{"compound": "ordered In0.5Ga0.25Al0.25N", "space_group": "Pm, #6", "system": "neutral N monovacancy (next to 1 Ga and 3 In), 32-site supercell, all Δμ = 0 relative to the elemental phases", "method": "PBE+D4", "remark": "doubtful: it includes the strain energy of another functional's geometry", "formation energy [eV]": 1.91}
{"compound": "ordered GaP0.5Sb0.5", "space_group": "P-4m2, #115", "system": "neutral P on the Ga site, 32-site supercell, all Δμ = 0 relative to the elemental phases", "method": "GGA-PBE", "formation energy [eV]": 1.68}
{"compound": "InGa2AlSe6", "space_group": "R3", "system": "neutral Ga vacancy (site 1 of 2), 30-atom cell, from the pure elements", "method": "PBE+D3", "remark": "doubtful: it includes the strain energy of another functional's geometry", "formation energy [eV]": 3.00}
{"compound": "ordered Ta1.5Nb0.5TiC3", "space_group": "Pm, #6", "system": "neutral N at an interstitial site, 24-site supercell, all Δμ = 0 relative to the elemental phases", "method": "PET-OMat-S (machine-learned potential)", "formation energy [eV]": 3.94}
{"compound": "2H-tungsten telluride", "space_group": "P63/mmc, #194", "system": "neutral W on the Te site, +2.4% biaxial (0001) strain, 24-atom supercell, W-rich conditions", "method": "GGA-PBE", "remark": "doubtful: it includes the strain energy of another functional's geometry", "formation energy [eV]": 4.35}
{"compound": "AgCu7O4", "space_group": "P2/m, #10", "system": "neutral native Cu interstitial, 24-site supercell, all Δμ = 0 relative to the elemental phases", "method": "DFT-LDA", "remark": "doubtful: it includes the strain energy of another functional's geometry", "formation energy [eV]": 1.43}
{"compound": "TiSiC2", "space_group": "R3m", "system": "neutral Ti interstitial, 28-atom cell, from the pure elements", "method": "revPBE", "remark": "doubtful: it includes the strain energy of another functional's geometry", "formation energy [eV]": 1.92}
{"compound": "Ga5BAs6", "space_group": "Pmm2, #25", "system": "neutral Ga monovacancy (site 3 of 3), 24-site supercell, all Δμ = 0 relative to the elemental phases", "method": "PET-MAD-S 1.6 (machine-learned potential)", "formation energy [eV]": 3.39}
{"compound": "L21 Ni2MnIn", "system": "neutral Mn monovacancy, 32-site supercell, all Δμ = 0 relative to the elemental phases", "method": "SevenNet-0 (machine-learned potential)", "formation energy [eV]": 0.97}
{"compound": "tetragonal Fe2As", "space_group": "P4/nmm", "system": "neutral Fe vacancy (9-fold site), 24-atom cell, As-rich", "method": "MACE-MPA-0 (machine-learned potential)", "formation energy [eV]": -0.21}
{"compound": "chalcopyrite lithium indium telluride", "system": "neutral H at an interstitial site, 32-site supercell, all Δμ = 0 relative to the elemental phases", "method": "AM05", "remark": "doubtful: it includes the strain energy of another functional's geometry", "formation energy [eV]": 1.75}
{"compound": "YCI", "system": "neutral C vacancy in a sheet, 24-atom cell, from the pure elements", "method": "GGA-PBE", "remark": "doubtful: it includes the strain energy of another functional's geometry", "formation energy [eV]": 0.34}
{"compound": "η-Zr4Ru2N", "system": "neutral Zr monovacancy (6-fold site), 28-site supercell, all Δμ = 0 relative to the elemental phases", "method": "AM05", "remark": "doubtful: it includes the strain energy of another functional's geometry", "formation energy [eV]": 3.61}
{"compound": "ordered Sn0.0625Si0.4375Ge0.5", "space_group": "I-4m2, #119", "system": "neutral H at an interstitial site, 32-site supercell, all Δμ = 0 relative to the elemental phases", "method": "GGA-PBE", "remark": "doubtful: it includes the strain energy of another functional's geometry", "formation energy [eV]": 1.39}
{"compound": "Ge7C", "space_group": "P3m1, #156", "system": "neutral native C interstitial, in the carbon-rich limit, using a cell of 32 atoms", "method": "TPSS", "remark": "doubtful: it includes the strain energy of another functional's geometry", "formation energy [eV]": 1.10}
{"compound": "CoNiSi4", "space_group": "R-3m", "system": "neutral Co-on-Si antisite (4-fold site), 24-atom cell, from the pure elements", "method": "DFT-LDA", "remark": "doubtful: it includes the strain energy of another functional's geometry", "formation energy [eV]": 1.35}
{"compound": "Hf3ZrO8", "space_group": "I-42m", "system": "neutral Cu interstitial, 24-atom cell, from the pure elements", "method": "GGA-PBE", "formation energy [eV]": 5.51}
{"compound": "IrPtNiAl3", "space_group": "P4mm, #99", "system": "neutral Al monovacancy (next to 6 Al, 4 Ir and 4 Ni), 24-site supercell, all Δμ = 0 relative to the elemental phases", "method": "PET-OMat-S (machine-learned potential)", "formation energy [eV]": 2.40}
{"compound": "ordered InSb0.5As0.5", "space_group": "P-4m2, #115", "system": "neutral In monovacancy, 32-site supercell, all Δμ = 0 relative to the elemental phases", "method": "GGA-PBEsol", "remark": "doubtful", "formation energy [eV]": 2.10}
{"compound": "ordered Ta0.5Nb0.5P", "space_group": "Imm2, #44", "system": "neutral Nb on the P site (next to 2 Nb and 4 Ta), 36-site supercell, all Δμ = 0 relative to the elemental phases", "method": "LAK", "remark": "doubtful: it includes the strain energy of another functional's geometry", "formation energy [eV]": 5.37}
{"compound": "Rh2CdSn", "space_group": "Fm-3m, #225", "system": "neutral Sn monovacancy, 32-site supercell, all Δμ = 0 relative to the elemental phases", "method": "PET-OMAD-S (machine-learned potential)", "formation energy [eV]": 2.49}
{"compound": "niobium disulphide", "system": "neutral S monovacancy in a sheet, in the sulfur-rich limit, using a cell of 36 atoms", "method": "optB88-vdW", "remark": "doubtful: it includes the strain energy of another functional's geometry", "formation energy [eV]": 2.23}
{"compound": "willemite-II Si3N4", "space_group": "I-43d", "system": "neutral H interstitial, 28-atom cell, N-rich", "method": "GGA-PBEsol", "formation energy [eV]": 2.91}
{"compound": "ordered InAs0.4Sb0.6", "space_group": "Cm, #8", "system": "neutral As monovacancy (site 2 of 2), 30-site supercell, all Δμ = 0 relative to the elemental phases", "method": "SevenNet-l3i5+D3(BJ) (machine-learned potential)", "formation energy [eV]": 1.88}
{"compound": "Al3NP2", "space_group": "P3m1", "system": "neutral Al vacancy (next to 3 N and 1 P), 24-atom cell, from the pure elements", "method": "PBE+D3", "remark": "doubtful: it includes the strain energy of another functional's geometry", "formation energy [eV]": 4.64}
{"compound": "Cs3TeF", "space_group": "Pm-3m", "system": "neutral Te vacancy, 35-atom cell, from the pure elements", "method": "GGA-PBE", "formation energy [eV]": 3.82}
{"compound": "VW2NbS8", "space_group": "Pmm2, #25", "system": "neutral S monovacancy (site 4 of 4), 24-site supercell, all Δμ = 0 relative to the elemental phases", "method": "PET-OMat-S (machine-learned potential)", "remark": "doubtful: it includes the strain energy of another functional's geometry", "formation energy [eV]": 1.64}
{"compound": "In3PSb2", "space_group": "P3m1, #156", "system": "neutral Sb monovacancy (site 1 of 2), 24-site supercell, all Δμ = 0 relative to the elemental phases", "method": "MACE-MPA-0 (machine-learned potential)", "formation energy [eV]": 1.66}
{"compound": "TaMnAl10", "space_group": "P312, #149", "system": "neutral Al monovacancy (site 2 of 5), 36-site supercell, all Δμ = 0 relative to the elemental phases", "method": "GGA-PBEsol", "formation energy [eV]": 1.49}
{"compound": "molybdenum phosphide", "space_group": "P3m1, #156", "system": "neutral native P interstitial, in the molybdenum-rich limit, using a cell of 36 atoms", "method": "GGA-PBEsol", "formation energy [eV]": 6.43}
{"compound": "B32 LiGa", "system": "neutral Li monovacancy, in the lithium-rich limit, using a cell of 32 atoms", "method": "PET-OMat-S (machine-learned potential)", "formation energy [eV]": 0.07}
{"compound": "PbCl2-type calcium fluoride", "system": "neutral F monovacancy (3-fold site), in the calcium-rich limit, using a cell of 24 atoms", "method": "r²SCAN", "formation energy [eV]": 0.69}